DFT results

According to r2SCAN-L, Sc₃AgZn₈ (P3m1) (remark: doubtful: it includes the strain energy of another functional's geometry) has a ΔH_mix relative to ScZn₂ (P63/mmc) and AgZn₂ (P63/mmc) of -30.67 meV/atom.